Within DFT (LDA), cubic ScSi3 (Pm-3m) (remark: doubtful) is found to have a mean density of states in a window of roughly ±0.2 eV centred on EF of 0.435 states/eV per atom and an average vF of 6.980 10⁵ m/s.